CsPbI3 (Cmcm), +0.8% biaxial strain in the (001) plane | DFT (PBEsol) | median photon energy hν for optical transitions: 4.506 eV | total energy per atom referenced to zero strain: 0.348 meV per atom | average in-plane normal stress (+ tensile, − compressive): 0.165 GPa
cobalt platinum nickel germanide (CoPtNi2Ge2) (#99) | SevenNet-0 (machine-learned potential) | heat of formation: -0.3 eV per atom